DFT results

Sc₄Pd₂Cu in R-3m by r2SCAN => volume 20 Å³ per atom
TaRu₅Ga₄ in P4/mmm by r2SCAN => ε2^inter(0.5 eV) 61, ε2^inter(0.75 eV) 32, ε2^inter(1 eV) 13, ε2^inter(1.25 eV) 8.2, ε2^inter(1.5 eV) 8.8, ε2^inter(2 eV) 17
C₆H₁₆Cl₄N₂Pb in P2₁/c by r2SCAN+rVV10 => EFG Vzz (N) 2.05 ×10²¹ V/m², η of the EFG at N 0.25, N quadrupolar coupling magnitude 1.01 MHz, highest-frequency N NQR line 0.825 MHz, EFG Vzz (Pb) -6.74 ×10²¹ V/m², η of the EFG at Pb 0.62
CoPtCuGa in F-43m by r2SCAN => net magnetization 0.0 μ_B/atom
HfZr₂NbN₄ in P2/m by r2SCAN => occupation n_2p per N atom 4.1, barycentre of the filled part of the N 2p band referenced to the Fermi energy -5.67 eV
Ag3SiS4 in Pmn21 by r2SCAN => bulk elastic modulus 56 GPa
scandium tellurite in Pnma by r2SCAN => me* along a 1.6 m_e, me* along b 1.9 m_e, electron mass parallel to the c-axis 4.0 m_e
Rb₄InU₃O₁₂ in I4/mmm by HSE06 => largest sphere-integrated U moment magnitude 0.87 μB
NbMnSi in P-62m by r2SCAN => shear modulus of elasticity 109 GPa, Young modulus 266 GPa, Poisson ratio 0.22, theoretical density 6.78 g cm⁻³, incompressibility K 157 GPa, universal elastic anisotropy (AU) 0.71
ordered ZrGa₀.₅Al₂.₅ in Pbam by r2SCAN => elastic stiffness C11 203 GPa, elastic stiffness C12 55.3 GPa, elastic stiffness C13 71.8 GPa, elastic stiffness C22 202 GPa, elastic stiffness C23 72.5 GPa, elastic stiffness C33 191 GPa
Y2ScHfP4 in P2/m by r2SCAN => shear modulus of elasticity 75.6 GPa, Young modulus 184 GPa, Poisson ratio 0.22, theoretical density 5.35 g cm⁻³, incompressibility K 108 GPa, universal elastic anisotropy (AU) 0.44
ZnCrSnSe₄ in Imma by r2SCAN => Cr-projected spin moment magnitude from a calculation with spin-orbit coupling 3.08 μB, total spin magnetic moment with spin-orbit coupling 2.95 μB per formula unit